{"compound": "SnGe", "space_group": "P63mc, #186", "method": "LDA", "remark": "doubtful", "DOS within ~0.2 eV of EF [states/eV per atom]": 0.041}
{"compound": "Ge2Si4C", "space_group": "Cm, #8", "system": "Ga atom occupying a Ge lattice site (next to 2 Ge and 2 Si), 8.33% Ga doping", "method": "LDA", "DOS within ~0.4 eV of EF [states/eV per atom]": 0.083}